an O vacancy with added 2 F near the interface of amorphous Al2O3 on amorphous In3GaZn2O8 (2.6 Å into the amorphous In3GaZn2O8 from interface 1) was studied in HSE06 (remark: one site in one model), where its net spin moment (charge state 0) equals 0.00 μB. Within harmonic transition-state theory on rev-vdW-DF2, the reaction cyclo[CCCH2CH2CCHCH2CH]* → cyclo[CCCH2CH2CCCH2CH]* + H* on Ru(0001) (remark: this method missed its lab check on barriers) is found to have a log10 of the forward rate constant in s⁻¹ (200 °C) of 11.3, a log10 of the forward rate constant in s⁻¹ (300 °C) of 11.7, a log10 of the forward rate constant in s⁻¹ (400 °C) of 11.9 and a log10 of the backward rate constant in s⁻¹ (300 °C, per site at unit coverages) of 7.4. Within r2SCAN+rVV10//rev-vdW-DF2, MoO(NH3)Cl3* rearrangement to MoO(HCl)(NH2)Cl2* over Mo/N-terminated β-Mo2N(001) (remark: the same calculation in rev-vdW-DF2 missed its lab check) is found to have an activation barrier from the adsorbed reactant of 1.44 eV. the 180° domain boundary on (21-30) in wurtzite Ga0.630Sc0.370N (IDB* wall with one kink per 2.5 unit cells, moving by kink propagation, one random alloy configuration with 216 sites) was studied in r2SCAN on r2SCAN+rVV10 geometries (remark: not checked against measurements), where its wall energy equals 220 mJ/m². planar-constrained hexagonal h-AlN with 16.7% of the cations replaced by Y (-3% biaxial strain relative to the wurtzite phase's (0001) plane, one Al40Y8N48 SQS cell) was studied in r2SCAN+rVV10, where its mean Bader charge of Al equals 2.48 e, its mean Bader charge of Y equals 2.00 e and its mean Bader charge of N equals -2.40 e. Within rev-vdW-DF2, the reaction cyclo[CCHCHCHCH]* → CHCHCHCHC* on Ni(111) is found to have a C-C distance in the transition state (breaking bond) of 1.92 Å, a magnitude of the transition state's imaginary frequency (rigid slab) of 355 cm-1, a net Bader charge on the adsorbate in the transition state of -0.70 e and a zero-point correction to the forward barrier of -0.06 eV. Within transition-state theory on r2SCAN+rVV10, the reaction Ru(tmm)(CO)3 → Ru(tmm)(CO)2* + CO (Ru(tmm)(CO)3 = tricarbonyl(trimethylenemethane)ruthenium) at a full inhibitor layer of 1,2,4-triazole (bound by triazole + NH2* → C2H2N3* + NH3; 3.4 per nm²), less one molecule per cell, on amorphous Si3N4 with 4.3 NH2 and 4.3 NH per nm² (1.16 nm² cell, gas at 10 Pa) (remark: not checked against measurements; its edge-sharing tetrahedra may be unusually reactive; one patch of a glass that a learned potential made; the slab has a lower form; with estimated vibrations) is found to have a log10 of the net rate per site in s⁻¹, ignoring competing reactions (150 °C) of -15.6, a log10 of the net rate per site in s⁻¹, ignoring competing reactions (250 °C) of -12.7 and a log10 of the net rate per site in s⁻¹, ignoring competing reactions (350 °C) of -10.7. Within B2GP-PLYP-D3(BJ)//ωB97X-D3(BJ), gaseous Si(OH)⁻ (triplet, anion of: hydroxosilicon) (remark: the singlet is spin-contaminated, so the true gap is probably about twice this) is found to have an electronic energy of the singlet relative to the triplet of 0.17 eV. gaseous MoCl5(AsH3)⁺ (triplet, in loosely held pieces, cation of: (arsine)pentachloromolybdenum) was studied in ωB97X-D3(BJ), where its shortest Mo-Cl distance equals 2.194 Å and its Mo-As distance equals 4.319 Å. Interstitial Cu in wurtzite zinc oxide (using elemental reference phases for the atomic chemical potentials) was studied in HSE06 (remark: a lower state may be missing; not checked against measurements), where its formation energy with Fermi level in mid gap equals 1.92 eV, its most stable charge with Fermi level in mid gap equals 1 e, its formation energy with Fermi level at valence band top (charge +2) equals 0.07 eV and its formation energy with Fermi level at valence band top (charge +1) equals 0.64 eV. Within r2SCAN+SOC, Li2MgPb (#225) (r2SCAN-relaxed structure) is found to have a mean Fermi velocity of 9.03 ×10⁵ m/s. the N_O defect in a-In-Ga-Zn-O with a cation ratio of In:Ga:Zn = 3:1:1 (O site originally coordinated by three Zn (1.96, 2.06, 2.14 Å) and one In (2.08 Å), EF at the CBM, relative to ½N2 and ½O2) was studied in r²SCAN (remark: a learned potential made the glass; not checked against measurements, and a related check on crystals missed; one site in one model), where its formation energy (charge +1) equals 4.71 eV. Within ωB97M-V//ωB97X-D3(BJ), the gas-phase dissociation ZrCp2Me2 → ZrCpMe2 + Cp (remark: not checked against measurements) is found to have a bond dissociation energy at 0 K of 4.35 eV. Within rev-vdW-DF2//r2SCAN+rVV10, the reaction Ga(CH3CN)* + 3 F* → Ga vacancy + GaF3(CH3CN)(g) at a top Ga atom (originally bonded to 3 F and 2 O) on fluorine-passivated β-Ga2O3(010) with 11.6 fluorine atoms per nm² (cell area 1.37 nm²) (remark: not checked against measurements; the surface is metastable, as it has a lower form) is found to have a desorption energy of the etch product of 4.23 eV. Within r2SCAN + T-matrix and Boltzmann transport, H on the As site in zinc-blende gallium arsenide (#216) (charge state -2, off-site H (interstitial–vacancy-like), free-carrier scattering neglected, defect concentration 1×10²⁰ cm⁻³) (remark: this method missed its lab check on dopants that give free carriers; the defect's scattering is probably a little low; rough, as an atom is too loosely held to be harmonic) is found to have a mean phonon-defect scattering rate from the force-constant change alone (0.5 THz) of 4.3 ns⁻¹, a mean phonon-defect scattering rate from the force-constant change alone (1 THz) of 39 ns⁻¹, a mean phonon-defect scattering rate from the force-constant change alone (1.5 THz) of 100 ns⁻¹, a mean phonon-defect scattering rate from the force-constant change alone (2 THz) of 82 ns⁻¹, a mean phonon-defect scattering rate from the force-constant change alone (3 THz) of 100 ns⁻¹ and a mean phonon-defect scattering rate from the force-constant change alone (4 THz) of 160 ns⁻¹. Within r2SCAN+rVV10, the band of the O-H stretch of OH bonded to Si (the higher in wavenumber of 2 such; one mode per cell) on amorphous Si2N2O with 1.7 NH2/nm², 3.4 OH/nm² and 3.4 NH/nm² (simulation cell of 1.2 nm²) (remark: one small patch, and a learned potential made the glass) is found to have a mean length of the stretching bonds of 0.963 Å and a Cartesian force constant between the bond's two atoms (along the bond) of 49.6 eV/Å². Within optB88-vdW//rev-vdW-DF2, Ti(cyclo[CCHCHCHCH])Cl3 adsorbed on Al-terminated γ-TiAl(110) (remark: the same calculation in rev-vdW-DF2 missed its lab check) is found to have a formation energy (against Ti(s), CH4(g), HCl(g) and H2(g)) of -0.36 eV. Within PBEsol + dilute-defect thermodynamics, a missing Zr atom in Zr3Al (#221) (remark: the same calculation in r2SCAN missed its lab check on diffusion in compounds) is found to have an effective (Arrhenius) formation energy at 300 °C (stoichiometric crystal) of 2.16 eV, an effective (Arrhenius) formation energy at 300 °C (0.2 at.% excess Al) of 1.94 eV and an effective (Arrhenius) formation energy at 300 °C (0.2 at.% excess Zr) of 2.38 eV. the gas-phase reaction CHF3 → CF2 + HF was studied in ωB97M(2)//PBE0-D3(BJ) (remark: not checked against measurements), where its reaction enthalpy at 298 K equals 231.8 kJ/mol. Within CCSD(T)//PBE0-D3(BJ), the gas-phase reaction TaCl4(OMe) → TaHCl4 + HCHO (remark: not checked against measurements; the saddle lies below the separated products) is found to have an activation enthalpy at 298 K (one step) of 221.3 kJ/mol. Off-center H on Si's site in RhSi (rhodium silicide) (#62) was studied in r2SCAN + defect scattering theory (remark: not checked against measurements; only the initial slope, as a whole at.% may add far less; may not be converged with the cell's size), where its residual resistivity in the dilute limit (averaged over directions) equals 198 μΩ cm per at.%, its residual resistivity in the dilute limit (along a) equals 431 μΩ cm per at.%, its residual resistivity in the dilute limit (along b) equals 38.7 μΩ cm per at.% and its residual resistivity in the dilute limit (along c) equals 122 μΩ cm per at.%. Mo(CO)6 adsorbed on a full inhibitor layer of octylphosphonic acid (bound by OctPO3H2 → PC8H18O3* + ½ H2; 5.4 per nm²) on clean W(110) (1.48 nm² surface unit cell, gas-phase pressure of 10 Pa) was studied in transition-state theory on rev-vdW-DF2//r2SCAN+rVV10 (remark: not checked against measurements; with estimated vibrations), where its log10 of the equilibrium fractional coverage by the intact molecule, ignoring reactions (250 °C) equals -8.8. Within ωB97X-D3(BJ), gaseous YFCl2⁺ (doublet, cation of: dichlorofluoroyttrium) is found to have a Hirshfeld charge on the Y atom of 1.24 e, a Hirshfeld charge on the F atom of -0.28 e, a Hirshfeld charge on each Cl atom of 0.02 e, a Hirshfeld spin population on the Y atom of 0.01, a Hirshfeld spin population on the F atom of 0.00 and a Hirshfeld spin population on each Cl atom of 0.50. the gas-phase reaction Zr(N(CH3)2)4 + Si(NH2)4 → Zr(NHSi(NH2)3)(N(CH3)2)3 + HN(CH3)2 (second reactant: a molecular model of an amino group; surface modeled: silicon nitride) was studied in r2SCAN-D4//ωB97X-D3(BJ) (remark: not checked against measurements; the new group bends back onto the metal, which a surface may not allow), where its reaction enthalpy at 298 K equals -34.0 kJ/mol. Tricarbonyl(trimethylenemethane)ruthenium adsorbed on a full inhibitor layer of trimethoxy(propyl)silane (bound by Si(nPr)(OMe)3 → SiC5H13O2* + CH3O*; 1.3 per nm²), less one molecule per cell, on bare C54-TiSi2(001) (1.57 nm² cell, gas at 10 Pa) was studied in transition-state theory on optB88-vdW//r2SCAN+rVV10 (remark: not checked against measurements; the slab has a lower form; with estimated vibrations), where its log10 of the equilibrium fractional coverage by the intact molecule, ignoring reactions (250 °C) equals 0.0. The Fe–vacancy complex (Fe_{Al}–v_{Al}) in wurtzite aluminum nitride (in the lowest-lying minimum on its diffusion path) was studied in PBEsol (remark: a rival form or path lies close; not checked against measurements), where its relaxation volume (charge -3, Fermi level at the valence band top) equals 8.0 Å³ and its relaxation volume (charge -3, Fermi level at the conduction band bottom) equals -11.8 Å³. Hg on the Si site in alpha-quartz silica (#154) (most stable configuration of each charge state) was studied in HSE06 (remark: a doubtful state; the supercell may bias an open shell's anisotropy; depends on the cell's size; not checked against measurements), where its transition level above the valence band top at a hydrostatic volume change of -1.5% (0/-1) equals 3.126 eV, its transition level above the valence band top at a hydrostatic volume change of +1.5% (0/-1) equals 3.244 eV, its transition level above the valence band top at -2% biaxial strain in the (001) plane (0/-1) equals 2.983 eV, its transition level above the valence band top at -1% strain under uniaxial stress along [100] in the most favourable orientation (0/-1) equals 3.181 eV and its transition level above the valence band top at +1% strain under uniaxial stress along [100] in the most favourable orientation (0/-1) equals 3.251 eV. Interstitial H in diamond-cubic germanium (at the measured lattice, charge +1, D3d symmetry) was studied in HSE06, where its mean distance from H to 2 Ge neighbours (for the defect's H, 64-site cell, one k-point) equals 1.648 Å. An In atom (bonded to 6 O at 2.11 to 2.34 Å) in amorphous In-Ga-Zn-O (In:Ga:Zn = 4:2:3) (defect-free quenched configuration #4) was studied in HSE06 on r2SCAN geometries (remark: such values missed their lab check, which had only other elements; a learned potential made the glass), where its quadrupole coupling C_Q of ¹¹⁵In equals 96 MHz. the gas-phase reaction Bi(NEt2)3 → BiH(NEt2)2 + EtN=CHMe was studied in transition-state theory on ωB97M-V//PBE0-D3(BJ) (remark: not checked against measurements), where its log10 of the high-pressure rate constant in s⁻¹ (200 °C) equals -11.1, its log10 of the high-pressure rate constant in s⁻¹ (300 °C) equals -6.8 and its log10 of the high-pressure rate constant in s⁻¹ (400 °C) equals -3.8. Within r²SCAN, an O atom (bonded to 1 In and 3 Zn; 2.61 Å from the defect) at an O vacancy (charge 0; the missing O was bonded to 1 In, 1 Ga and 2 Zn; nearest metals Ga at 1.6 Å, In at 1.7 Å, Zn at 2.4 Å, Zn at 2.5 Å and Zn at 3.5 Å) in amorphous In-Ga-Zn-O (In:Ga:Zn = 4:1:1) (remark: not checked against measurements; a learned potential made the glass; with the core hole its sign may differ) is found to have an initial-state O 1s binding-energy shift (relative to its element's mean in the defect-free film) of 0.74 eV and an initial-state O 1s binding-energy shift (relative to the same atom without the defect) of 0.30 eV. Within RPBE//rev-vdW-DF2, the reaction Co(Me-amd)* → Co(CH3NC(CH3)NCH2)* + H* on Co/Si-terminated CoSi2(110) (Me-amd: N,N'-dimethylacetamidinate) is found to have an activation barrier from the adsorbed reactant of 0.88 eV.